Calculated properties

1. Re (P63/mmc), free-standing 0.22 nm thick (0001) film, 1 atomic layer, 300 K, current along [1-100]: PBEsol on rescaled r²SCAN geometries (remark: not checked against measurements; the relaxation wasn't fully converged) ballistic conductance per width (Fermi level shifted by -0.2 eV) 11.2 G₀/nm, ballistic conductance per width (Fermi level shifted by -0.1 eV) 10.9 G₀/nm, ballistic conductance per width (Fermi level shifted by +0.1 eV) 10.0 G₀/nm, ballistic conductance per width (Fermi level shifted by +0.2 eV) 9.83 G₀/nm
2. hydroxylated anatase TiO2(001), with 4.7 terminal OH per nm², surface Ti atom (bonded to 5 O, and to O of the adsorbate; 1.3 Å below the adsorbate-free surface's top heavy atom) beside the adsorbed product of the step O-TiI3* + H2O → O-TiI2(OH)* + HI (earlier: TiI4 binds at O-H and loses I as HI), coverage 0.78 per nm²: PBEsol ΔSCF on r²SCAN+rVV10 geometries (remark: its lab check passed, but had no case like this; the real surface's full reconstruction is left out; the product may have lower forms; less sure, as electrons probably drifted into a level that the hole pulls down; less sure for a transition metal in a compound) core-level Ti 2p3/2 binding-energy shift (relative to the substrate's own line) -0.18 eV
3. bare (111)-oriented Ir, band of the antisymmetric C-H stretch of CH3 bonded to C (4 modes per cell) at the reacting site before the step ZnEt* → Zn* + Et* (earlier: ZnEt2 dissociates at its bond to Et), cell area 1.0 nm²: rev-vdW-DF2 mean length of the stretching bonds 1.106 Å
4. beta-Ga2O3 (C2/m), Pt on Ga's site, charge 0, spin 1/2, on the Ga site with 6 O at a mean 2.00 Å, about C1 symmetry, nucleus: O with 3 Ga at 1.89 to 2.11 Å and 1 Pt at 2.06 Å, 2.06 Å from the atom with the most spin: DD-PBE0 on HSE06 geometries isotropic ¹⁷O hyperfine coupling a -12.6 MHz, axial ¹⁷O hyperfine coupling b (A∥ = a + 2b) -2.90 MHz, quadrupole coupling eQVzz/h of ¹⁷O -3.32 MHz, net spin on the atom (in its Voronoi cell) 0.013 electrons
5. ordered Hf0.5Zr0.5O2 (P-1, triclinic), Mn atom occupying a Zr lattice site, alloy with ordered site occupancies: r2SCAN meta-GGA distance from the Mn atom to its nearest neighbour, O (charge +1) 1.85 Å, displacement of the Mn atom from the lattice site (charge +1) 0.33 Å
6. V_Ga near the interface of Al2SiO5 with the (0001) face of GaN, in GaN, 1.5 Å from interface 2 (GaN (000-1), N face, against Al2SiO5), 4 N neighbours: HSE06 hybrid DFT (remark: one site in one model; the defect moves or rebonds away from this site; includes a wider rearrangement of the stack; not converged with the cell's size; this method missed its lab check; includes rebonding) vertical level above valence band of GaN (charge +3 to +2) 2.49 eV, relaxation energy after the vertical transition (charge +3 to +2) 1.12 eV, vertical level above valence band of GaN (charge +2 to +3) -0.01 eV, relaxation energy after the vertical transition (charge +2 to +3) 1.38 eV, mass-weighted displacement ΔQ between the charge states (+3/+2) 5.3 amu^½ Å
7. amorphous In-Ga-O with In:Ga = 1:2, O atom (bonded to 3 Ga at 1.81 to 1.97 Å) (the higher in coupling of 2 such), defect-free quenched configuration #4: r²SCAN with semicore states (remark: such values missed their lab check; a learned potential made the glass) quadrupole coupling C_Q of ¹⁷O 5.35 MHz
8. six-coordinated surface site of ScF3(100), top Sc atom (originally bonded to 6 F) carrying 2 HCOO (the surface has 2 F fewer), 1.62 nm² surface cell: r²SCAN+rVV10 Bader charge of the Sc atom 2.26 e, total Bader charge of the ligands -1.42 e, outward displacement of the Sc atom -0.20 Å, length of the Sc atom's shortest bond to the surface 2.01 Å, number of the Sc atom's remaining bonds to the surface 4
9. amorphous HfO2 bearing 6.7 OH groups per square nanometer, surface O atom (bonded to 3 Hf, and to Si of the adsorbate; 2.5 Å below the adsorbate-free surface's top heavy atom) beside intact adsorbed SiH2, 0.84 nm⁻² coverage: r²SCAN on r²SCAN+rVV10 geometries (remark: one small patch, and a learned potential made the glass; at best metastable, as a reacted form is lower; a bond of the surface opens) Bader charge of O (ground state) -1.45 e, Bader charge of O (with the core hole, counting its charge) -0.88 e
10. CH3OH(ads) → CH3O(ads) + H(ads) on Rh(111) at a F precoverage of 11.9 nm⁻², surface cell area 1.01 nm²: rev-vdW-DF2 (remark: this method missed its lab check on clean surfaces' barriers) activation barrier from the adsorbed reactant 2.09 eV, reverse activation barrier from the separately adsorbed products 0.69 eV, energy of the transition state relative to the gas-phase reactant 0.65 eV, energy of the transition state less that on the clean surface, both relative to the gas 0.49 eV
11. amorphous Ga-Zn-O with Ga:Zn = 1:2, Zn atom (with a share of the trapped electrons; neighbours O at 1.90, 1.99 and 2.29 Å; nearest metal Zn at 2.40 Å; 1.69 Å from the defect) at an O vacancy (charge 0; the missing O was bonded to 1 Ga and 3 Zn; nearest metals Zn at 1.7 Å, Zn at 1.8 Å, Zn at 1.9 Å, Ga at 3.0 Å and Zn at 3.2 Å): HSE06 on r²SCAN geometries (remark: such values missed their lab check; a learned potential made the glass; includes a lasting rearrangement of the glass) quadrupole coupling C_Q of ⁶⁷Zn 31.3 MHz, field-gradient asymmetry η 0.54
12. N-doped amorphous Ga-Zn-O (one N_O, Ga:Zn = 5:1), site: O, original bonds: O–Ga 1.84 Å, O–Ga 1.86 Å, O–Ga 2.01 Å: HISS (remark: a learned potential made the glass; not checked against measurements, and a related check on crystals missed; a single hole may be bound too weakly; one site in one model; may include the glass's own relaxation) transition level below conduction band (0/-1) 1.45 eV, transition level above valence band (0/-1) 3.09 eV
13. isolated Au adatom at the B-type step (triangular microfacet) on Ti(0001): transition-state theory on PBEsol (remark: the same calculation in r2SCAN+rVV10 missed its lab check on barriers; only a scale, as the barrier is under 3 kT) rate per path of hopping on the terrace (100 °C) 1.2e+11 s⁻¹, rate per path of hopping on the terrace (250 °C) 2.4e+11 s⁻¹, rate per path of hopping on the terrace (400 °C) 3.7e+11 s⁻¹
14. alpha-Al2O3 (R-3c, rhombohedral), complex of a C atom occupying an O lattice site and a Zr atom occupying an Al lattice site, charge 0, spin 1/2, about C1 symmetry, nucleus: Zr with 5 O at 2.00 to 2.18 Å and 1 C at 2.04 Å, part of the defect, 2.04 Å from the atom with the most spin: PBEsol on HSE06 geometries quadrupole coupling eQVzz/h of ⁹¹Zr 18.6 MHz, net spin on the atom (in its Voronoi cell) 0.081 electrons
15. antipolar orthorhombic (Pbca) HfO2 with La on 6.25% of the cation sites and compensating vacancies on 1.56% of the O sites, clamped to the polar phase's (111) plane at +1% biaxial strain, in its own lowest orientation, one quasi-random Hf30La2O63 cell: r²SCAN+rVV10 volume per cation site 33.93 Å³, mean in-plane stress (positive if tensile) 3.7 GPa
16. amorphous In-Ga-Zn-O (In:Ga:Zn = 1:2:1), Ga atom (bonded to 4 O at 1.82 to 1.89 Å), defect-free quenched configuration #5: r²SCAN with semicore states (remark: such values missed their lab check; a learned potential made the glass) quadrupole coupling C_Q of ⁷¹Ga 21.3 MHz
17. clean InAs(001)-β2(2×4), reaction In(CH3)3(g) → In(CH3)2* + CH3* (dissociative adsorption) at the two atoms of one dimer (bare As and bare As), the dimer is a top one, 2.96 nm² cell: rev-vdW-DF2//r²SCAN+rVV10 (remark: r2SCAN+rVV10 missed its lab check on barriers; a barrierless path may exist) activation barrier (from the adsorbed state) 1.01 eV, transition-state energy (relative to the separated reactants) 0.39 eV, reverse barrier 1.72 eV, overall barrier (largest rise from any state to a later one) 1.01 eV
18. monoclinic ZrO2 (P2_1/c, monoclinic), complex of a C atom occupying an O lattice site and a Sr atom occupying a Zr lattice site, charge -1, spin 1/2, on the O site with 3 Zr at a mean 2.09 Å, about C1 symmetry, nucleus: O with 1 C at 1.44 Å and 3 Zr at 2.22 to 2.25 Å, 1.44 Å from the atom with the most spin: HSE06 hybrid DFT isotropic ¹⁷O hyperfine coupling a -9.64 MHz, axial ¹⁷O hyperfine coupling b (A∥ = a + 2b) -12.1 MHz, quadrupole coupling eQVzz/h of ¹⁷O -6.83 MHz, field-gradient asymmetry η 0.40, net spin on the atom (in its Voronoi cell) 0.074 electrons, net s spin on the atom (in its PAW sphere) 0.001 electrons
19. atomic N on PF3-precovered Ru(0001) (2.9 PF3/nm²), surface cell area 1.02 nm²: rev-vdW-DF2 (remark: this method missed its lab check on clean surfaces) formation energy (against NH3(g) and H2(g)) -0.31 eV, change in adsorption energy from the clean surface (positive if weaker) 0.06 eV
20. V_O–Cl complex near the interface of Al2O3 with As-terminated In0.5Ga0.5As(001), in amorphous Al2O3, 1.0 Å from interface 1, where the upper (001) face of In0.5Ga0.5As, terminated by As, meets Al2O3: HSE06 hybrid DFT (remark: one site in one model; shallow levels aren't counted) stable charge across the gap of In0.5Ga0.5As 1 e
21. wurtzite AlN (P63mc), Ca on Al's site next to interstitial H, charge +1, C1 symmetry, local vibrational mode: the 3rd highest of 3, a bend or wag of H across its bond to N: HSE06 at r²SCAN's lattice harmonic wavenumber 1022 cm-1
22. zinc-blende GaP (F-43m), Te on P's site, in its lowest form at each charge: HSE06 hybrid DFT (remark: not checked against measurements) change in formation energy at a hydrostatic volume change of -1.5% (charge +1, Fermi level at the valence band top) 135 meV, change in formation energy at a hydrostatic volume change of +1.5% (charge +1, Fermi level at the valence band top) -131 meV, change in formation energy at -2% biaxial strain in the (001) plane (charge +1, Fermi level at the valence band top) 285 meV, change in formation energy at +2% biaxial strain in the (001) plane (charge +1, Fermi level at the valence band top) -64 meV, change in formation energy at -1% strain under uniaxial stress along [110] (charge +1, Fermi level at the valence band top) 110 meV, change in formation energy at +1% strain under uniaxial stress along [110] (charge +1, Fermi level at the valence band top) -16 meV
23. (101) face of α-cristobalite (SiO2) bearing 4.9 single silanols (≡Si–OH) per square nanometre, reaction O-Ta(NMe2)4* + NH2 → O-Ta(NMe2)3(NMeCH2)* + NH3 (hydrogen abstraction by a radical; following O-H* + Ta(NMe2)5 → O-Ta(NMe2)4* + HNMe2; the grafted Ta is bonded to one O of the surface), 1.63 nm² supercell: rev-vdW-DF2//r²SCAN+rVV10 (remark: not checked against measurements) reaction energy (from the separated reactants to the separated products) -1.10 eV, reaction energy (from the separated reactants to the adsorbed products, before desorption) -1.22 eV, desorption energy of the gaseous product 0.12 eV
24. GaSb (F-43m) with Ge on 1.56% of the Sb sites (2.7×10²⁰ cm⁻³), periodic array of neutral dopants, at the undoped r2SCAN+rVV10 lattice, no spin-orbit coupling: r2SCAN meta-GGA (remark: not checked against measurements) shift of the valence band edge on doping (aligned at the host's cores) 0.031 eV, spectral weight kept by the valence band edge 99 %, share of the valence band edge on Ge 1.3 %, shift of the conduction band edge on doping (aligned at the host's cores) 0.012 eV, spectral weight kept by the conduction band edge 100 %, share of the conduction band edge on Ge 0.8 %
25. SnAu (P6_3/mmc, hexagonal), NiAs-type, uniaxial tension along [0001], other stress components relaxed: r2SCAN meta-GGA (remark: this method missed its lab check) ideal tensile strength (first peak of the true stress) 3.97 GPa, ratio of the ideal strength to the Young's modulus 0.035
26. the gas-phase protolysis Pt(MeCp)(CH3)3 + CH3C(O)OH → Pt(CH3C(O)O)(MeCp)(CH3)2 + CH4: ωB97X-D3(BJ) Pt-C distance (reacting bond in the first reactant) 2.05 Å, Pt-C Mayer bond order (reacting bond in the first reactant) 0.95, Hirshfeld charge on the Pt in the first reactant 0.49 e, H-O distance (reacting bond in the second reactant) 0.97 Å, H-O Mayer bond order (reacting bond in the second reactant) 0.95
27. B1 MgO, Ti atom occupying a Mg lattice site, overall spin moment 1 μB when the defect charge is +1, 2 μB when it is 0: HSE06 hybrid DFT (remark: the carrier changes its orbital on the way; from an extrapolated curve; such barriers missed their lab check, and real ones can be far lower) classical capture barrier from the configuration-coordinate curves (electron capture at charge +1) 0.01 eV
28. bixbyite In2O3 (Ia-3, cubic), Co atom occupying an In lattice site, 6-fold O-coordinated In site, mean distance 2.18 Å, total magnetic moment 3 μB for q = +1 and 4 μB for q = 0, metastable configuration for q = +1: r2SCAN meta-GGA (remark: a lower electronic state was found; the spin is unsure; the host also self-traps holes; such barriers missed their lab check, and real ones can be far lower) classical capture barrier from the configuration-coordinate curves (hole capture at charge 0) 0.01 eV, Marcus capture barrier (hole capture at charge 0) 0.02 eV
29. gaseous In(vinyl)3, name: trivinylindium: binary-encounter-Bethe (BEB) theory on Hartree-Fock orbitals with an ωB97M-V threshold (remark: not checked against measurements) total electron-impact ionization cross section at 10 eV 0.228 Å²
30. thermal ALD of Ni2Al3 on Al-terminated Ni2Al3(10-11) from Ni(iPr-dad)2, then Al(CH3)3, then H2, doses: 10 Pa for 2 s then 100 Pa for 10 s then 100 Pa for 10 s, with 5 s purges, iPr-dad: 1,4-diisopropyl-1,4-diazabutadiene: a mean-field microkinetic model on RPBE//rev-vdW-DF2 (worse than guessing on published processes) (remark: this model missed its lab check; the precursor already loosens a ligand as it lands; the model has no sink for the precursor's carbon, so any that stays limits growth; saturation is unsure, as dense layers rebuild the surface; no growth of Ni2Al3, with solid C favoured; that may be false, as this functional puts deposition too far uphill) net Al growth per cycle (200 °C) 0.00 atoms/nm², net Ni growth per cycle (200 °C) 0.00 atoms/nm²
31. interstitial Pd in amorphous Ru72B28, atom relaxed after insertion at the largest voids, unweighted mean over sites: PBEsol on r²SCAN geometries (remark: not checked against measurements; a learned potential made the glass) solution energy (against bulk Pd) 1.26 eV, solution energy at the easiest hop's saddle (against bulk Pd) 3.23 eV
32. Mo3Si (Pm-3n), Cd migration by the vacancy mechanism, on Mo's site, paired with a vacancy of Mo: r2SCAN meta-GGA (remark: not checked against measurements) solute-vacancy binding energy (positive if they attract) 1.64 eV